YbAl2O4Cl (space group P4/mmm) was studied in DFT-PBEsol, where its PBEsol band gap excluding f states (at the Hubbard-I valence) equals 1.0 eV.